Computed values

| Crystal | Space group | Case | Theory | Remark | Result |
|---|---|---|---|---|---|
| gas-phase reaction Ti(MeCp)(OEt)3 → Ti(MeCp)(OEt)2 + OEt | - | - | r2SCAN-D4//PBE0-D3(BJ) | not checked against measurements | bond dissociation enthalpy at 298 K 362.4 kJ/mol |
| clean Cu(111) | - | ordered monolayer of the phosphonic acid C6H6F9O3P (R-PO(OH)2 → RPO3H* + ½ H2, R = 1H,1H,2H,2H-perfluorohexyl), molecular coverage 3.04 nm⁻², 1 per periodic cell | rev-vdW-DF2 | - | number of gauche bonds in the tails 0 per cell; mean number of bonds to the surface 2 per molecule; mean bond length from the molecule's O to the surface's Cu 2.05 Å |
| In-Ga-Zn oxide (amorphous, 4:1:1 metal atomic ratio) | - | O atom (bonded to 3 In and 1 Zn; 3.77 Å from the defect) at an O vacancy (charge 0; the missing O was bonded to 2 In, 1 Ga and 1 Zn; nearest metals Ga at 1.3 Å, In at 2.0 Å, In at 2.4 Å, Zn at 2.5 Å and In at 3.5 Å) | HSE06 on r2SCAN geometries | such values missed their lab check; a learned potential made the glass | quadrupole coupling C_Q of ¹⁷O 3.25 MHz |
| polar Pca2₁ HfO2 with cation-site fractions of 3.12% Lu and 3.12% Ta | - | zero stress, single Hf30LuTaO64 SQS, homogeneous polarization switching via the tetragonal phase | HSE06 on r2SCAN+rVV10 geometries | not checked against measurements | switching barrier 75.1 meV per formula unit |
| the reaction Al(CH3)2Cl2* + RhCl2* → Al(CH3)Cl2* + Rh(CH3)Cl2* on Al/Rh-terminated RhAl(110) | - | - | rev-vdW-DF2 | this method missed its lab check; a lower path, on which other bonds change too, may exist | activation barrier from the separately adsorbed reactants 1.10 eV |
| protonolysis reaction MoCl4 + CH3CH(CH3)OH → Mo(CH3CH(CH3)O)Cl3 + HCl in the gas phase | - | - | ωB97X-D3(BJ) | - | activation entropy at 298 K and 1 bar (from separated reactants, triplet path) -171.3 J/(mol K); zero-point contribution to the activation enthalpy (from separated reactants, triplet path) -9.8 kJ/mol |
| Si(OEt)4 adsorbed on bare anatase TiO2(101) | - | non-dissociative adsorption, θ = 0.52 nm⁻² | r2SCAN+rVV10 | at best metastable, as a reacted form is lower in r2SCAN+rVV10 | shortest bond from adsorbate O to surface Ti 2.31 Å; largest change in C-O bond length on adsorption 0.056 Å; largest change in Si-O bond length on adsorption 0.047 Å |
| clean Rh(111) | - | surface Rh atom (bonded to 9 Rh, and to 2 C of the adsorbate; 0.2 Å above the adsorbate-free surface's top heavy atom; one of 3 alike) beside intact adsorbed benzene, surface coverage 1.01 nm⁻² | r2SCAN+rVV10 | - | shortest bond length Rh-Rh 2.67 Å; longest bond length Rh-Rh 2.79 Å; bond length Rh-C (to the adsorbate) 2.17 Å |
| a-Ga-Zn-O (cation ratio Ga:Zn = 5:1) | - | Ga atom (bonded to 4 O; 3.74 Å from the defect) at interstitial H (charge -1; as H on metal; nearest metals Ga at 1.6 Å, Ga at 2.5 Å, Ga at 2.8 Å, Ga at 3.0 Å and Ga at 3.3 Å) | LAK on r2SCAN geometries | such values missed their lab check; a learned potential made the glass; usually not the lowest form at this charge | quadrupole coupling C_Q of ⁷¹Ga -18.0 MHz |
| (0001)-oriented β-Si3N4 with 6.0 NH2 and 6.0 NH surface species per nm² | - | band of the symmetric N-H stretch of weakly hydrogen-bonded NH2 bonded to Si (9 modes per cell), slab model with a cell area of 1.5 nm² | r2SCAN+rVV10 | - | mean length of the stretching bonds 1.011 Å; Cartesian force constant between the bond's two atoms (along the bond) 41.8 eV/Å²; hydrogen-bond length from H to N 2.24 Å |
| gaseous WCl5(NCMe)⁻ | - | triplet, anion of: (acetonitrile)pentachlorotungsten | ωB97X-D3(BJ) | - | shortest W-Cl distance (center to ligand) 2.355 Å; longest W-Cl distance (center to ligand) 2.365 Å; W-N distance 2.145 Å; smallest Cl-W-Cl angle 90 degrees; largest Cl-W-Cl angle 173 degrees; smallest Cl-W-N angle 86 degrees |
| *CCHC(C)O + *O → *CCC(C)O + *OH on Mo(110) | - | - | optB88-vdW//rev-vdW-DF2 | the same calculation in rev-vdW-DF2 missed its lab check | activation barrier from the separately adsorbed reactants 2.19 eV |
| otherwise clean germanium (001)-(2×1) surface | - | reaction SiH2* → SiH* + H* (decomposition of an adsorbed fragment; the group's H moves to a surface Ge atom that is two bonds from its site) bridging the two atoms of one dimer (Ge and Ge), 2.56 nm² simulation cell | transition-state theory on r2SCAN+rVV10 | this method missed its lab check on barriers | log10 of the rate constant of crossing the barrier in s⁻¹ (300 °C) 1.7; log10 of the rate constant of crossing the barrier in s⁻¹ (400 °C) 3.4; log10 of the rate constant of crossing the barrier in s⁻¹ (500 °C) 4.7 |
| aqueous-phase ligand exchange [Mg(H2O)6]²⁺ + H2PO4⁻ → [Mg(H2PO4)(H2O)5]⁺ + H2O | - | ligand, in any protonation state: phosphate | ωB97M-V/SMD//B3LYP-D4 with 12 explicit outer waters | this method missed its lab check; the method's mean absolute error on like measurements is 1.8 log units | log10 of the binding constant at 25 °C 1.3; standard Gibbs energy of reaction at 25 °C -7.6 kJ/mol |
| diamond (Fd-3m structure) in which nitrogen substitutes for 0.781% of the carbon atoms (1.4×10²¹ impurities per cubic centimeter) | - | non-SOC calculation, ordered array of charge-neutral dopants, undoped r2SCAN cell parameters, dopant point group 3m | LAK on r2SCAN geometries | not checked against measurements | magnetic moment per dopant 1 μB; magnetic moment on N 0.18 μB; magnetic moment on N's neighbors 0.42 μB |
| monoclinic P21/c HfO2 | - | epitaxially strained to the (011) plane of the polar phase at +3% biaxial strain, in its own lowest-energy orientation | r2SCAN+rVV10 | not checked against measurements | shortest edge of the pseudocubic cell 4.894 Å; middle edge of the pseudocubic cell 5.036 Å; longest edge of the pseudocubic cell 5.388 Å |
| Si(110), with one H on each top Si atom, after replacing 7.2 H per nm² by F | - | 1.25 nm² cell | r2SCAN+rVV10 | from a provisional projection | mean F-Si ICOHP (added F bonded to 1 Si) -8.03 eV; mean F-Si bond order ICOBI (added F bonded to 1 Si) 0.65 |
| gas-phase reaction AlMe2Cl(PH3) → AlMe2Cl + PH3 | - | - | a collision-limit estimate on ωB97M(2)//PBE0-D3(BJ) | not checked against measurements | log10 of an upper bound on the high-pressure rate constant in s⁻¹ (200 °C) 12.1; log10 of an upper bound on the high-pressure rate constant in s⁻¹ (300 °C) 13.0 |
| gas-phase reaction BCl3(NMe3) → BCl3 + NMe3 | - | - | a collision-limit estimate on PBE0-D3(BJ) | not checked against measurements | log10 of an upper bound on the high-pressure rate constant in s⁻¹ (200 °C) 5.4; log10 of an upper bound on the high-pressure rate constant in s⁻¹ (300 °C) 7.7; log10 of an upper bound on the high-pressure rate constant in s⁻¹ (400 °C) 9.4 |
| regular network Al-O bond near the interface of a-In3GaZn2O8 with an a-Al2O3 overlayer | - | 0.0 Å into the amorphous Al2O3 from interface 1, total charge 0, reaction: among the atoms of Al-O + H2, a step that breaks In-O, In-O, Zn-O, O-Al, O-Al, Al-O and H-H and forms Ga-H, Ga-O, In-H, Zn-O, Zn-O, O-Al, O-H and Al-O | r2SCAN+rVV10 + transition-state theory with a kT/h prefactor | one path at one site in one model; a more direct path may be much lower; may include a change elsewhere in the stack; not checked against measurements | log10 of the zero-point-corrected forward rate per second (at 125 °C) -20.1; log10 of the zero-point-corrected forward rate per second (at 400 °C) -6.4; log10 of the zero-point-corrected reverse rate per second (at 125 °C) -14.9; log10 of the zero-point-corrected reverse rate per second (at 400 °C) -3.3 |
| the gas-phase protolysis AlF3 + (CH3)2NNH2 → Al(CH3N(CH3)NH)F2 + HF | - | - | ωB97X-D3(BJ) | - | Al-N distance (new bond in the first product) 1.79 Å; Al-N Mayer bond order (new bond in the first product) 1.48; Hirshfeld charge on the Al in the first product 0.63 e; H-F distance (new bond in the second product) 0.93 Å; H-F Mayer bond order (new bond in the second product) 0.97 |
| gallium arsenide (GaAs) | - | Y incorporated on the Ga sublattice, charge state 0, defect concentration 1×10²⁰ cm⁻³, T = 300 K, within the RTA | PBEsol (partly with r2SCAN force constants) + T-matrix and Boltzmann transport | the same calculation in r2SCAN missed its lab check; from a small supercell, whose images affect the defect strongly | phonon frequency (below which 50% of the heat is carried) 1.9 THz; phonon mean free path (below which 50% of the heat is carried) 84 nm |
| bare (110) face of NiAl | - | surface Ni atom (bonded to 6 Al and 4 Ni, and to C of the adsorbate; level with the adsorbate-free surface's top heavy atom) beside reacted CO2 (split into O (on Al and Ni) and CO (on Ni)), surface coverage 1.08 nm⁻² | r2SCAN on r2SCAN+rVV10 geometries | other products may be lower | Bader charge of Ni (ground state) -1.23 e; Bader charge of Ni (with the core hole, counting its charge) -0.60 e |
| MgZn7Se8 | F-43m, #216 | La incorporated on the Mg sublattice, alloy with an ordered atomic arrangement | DD-RSH-CAM + a hydrogenic model with r2SCAN's band mass | less sure for a partly filled d or f shell; this method missed its lab check | transition level above valence band (+1/0) 3.18 eV; transition level below conduction band (+1/0) 0.02 eV |
| amorphous In-Ga-Zn oxide (In:Ga:Zn = 3:1:2) | - | O atom (bonded to 2 In and 2 Zn; 3.98 Å from the defect) at interstitial H (charge -1; as H on metal; nearest metals Zn at 1.7 Å, In at 2.0 Å, Ga at 2.9 Å, Zn at 2.9 Å and Zn at 3.2 Å) | DFT (r2SCAN) | not checked against measurements; a learned potential made the glass; usually not the lowest form at this charge; without the cell's charged background, about 0.2 eV higher per unit of positive charge; with the core hole its sign may differ | initial-state O 1s binding-energy shift (relative to its element's mean in the defect-free film) 0.25 eV; initial-state O 1s binding-energy shift (relative to the same atom without the defect) 0.04 eV |
| IGZO (InGaZnO4) | P2/m, #10 | N incorporated on the O sublattice, Ga and Zn ordered in rows, charge +1, spin 1, on the O site with 2 Ga and 2 Zn at a mean 1.99 Å, about Cs symmetry, nucleus: O with 2 Ga at 1.88 to 1.94 Å and 1 Zn at 2.05 Å, 2.83 Å from the atom with the most spin, mean of 2 alike | PBEsol on HSE06 geometries | this charge is never the stable one; the sign means little, as η is near 1 | quadrupole coupling eQVzz/h of ¹⁷O 3.28 MHz |
| In-Ga-Zn oxide (amorphous, 10:1:1 metal atomic ratio) | - | In atom (bonded to 6 O at 2.13 to 2.30 Å), undefected host, quenched structure no. 3 | HSE06 on r2SCAN geometries | such values missed their lab check, which had only other elements; a learned potential made the glass | quadrupole coupling C_Q of ¹¹⁵In 172 MHz |
| polar orthorhombic (Pca21) ZrO2 with Bi on 6.25% of the cation sites and compensating vacancies on 1.56% of the O sites | - | zero stress, one Zr30Bi2O63 special quasirandom structure (SQS) | r2SCAN+rVV10 | not checked against measurements | Hill bulk modulus 195 GPa; Hill shear modulus 99 GPa |
| a-In-Ga-O (cation ratio In:Ga = 2:1) | - | O atom (neighbours Ga at 1.84 Å (which has 4 O), In at 2.13 Å (5 O), In at 2.28 Å (5 O), In at 2.29 Å (6 O); 2.7 Å from the defect) at an O vacancy holding one H (charge +1; as H on metal; the missing O was bonded to 2 In and 1 Ga; nearest metals In at 2.0 Å, In at 2.1 Å, Ga at 2.8 Å, In at 3.1 Å and Ga at 3.2 Å) | DFT (r2SCAN) | such values missed their lab check; a learned potential made the glass; includes a lasting rearrangement of the glass; the sign means little, as η is near 1 | quadrupole coupling C_Q of ¹⁷O 2.85 MHz; field-gradient asymmetry η 0.92 |
| second transition state for H3PO4-assisted hydrolysis of the Si–N bond in the silicon nitride cluster model Si(OH)3-NHSiH3 in aqueous solution | - | 3 further explicit waters, etchant at 1 mol/L, associative path; at this point: H transfer | B3LYP-D4/C-PCM | - | Si-N distance (bond to the leaving group) 2.002 Å; magnitude of the imaginary frequency 446 cm-1 |
| sublimation 1/2 Ga2(C2H4S2)2(Me)2(s) → GaC3H7S2(g) (C2H4S2 has SMILES [S-]CC[S-]) | - | crystal of discrete molecules packed in P-1, 1 f.u. in the primitive cell | rev-vdW-DF2 | this method missed its lab check on differences between like compounds; a free molecule has an imaginary mode | change in zero-point energy on sublimation -3.8 kJ/mol |
| amorphous SiO2 after drying (1.4 free OH/nm², with strained, exposed Si) | - | band of the O-H stretch of OH bonded to Si (one mode per cell) at the reacting site before the step O-H* + HfCl4 → O-HfCl3* + HCl, slab model with a cell area of 1.5 nm² | r2SCAN+rVV10 | one small patch, and a learned potential made the glass | mean length of the stretching bonds 0.960 Å; Cartesian force constant between the bond's two atoms (along the bond) 50.7 eV/Å² |